First-principles data

| formula | space group | theory | remark | formation energy [eV per atom] |
|---|---|---|---|---|
| In3AlP2Sb2 | C2 | PBEsol | - | -0.12 |
| Cu5Pt | P2/m, #10 | r2SCAN | - | -0.08 |
| Ni2PdHf3 | P4/mmm, #123 | LDA | doubtful: it includes the strain energy of another functional's geometry | -0.48 |
| CuTlThSe3 | Cmcm, #63 | BEEF-vdW | doubtful: it includes the strain energy of another functional's geometry | -1.10 |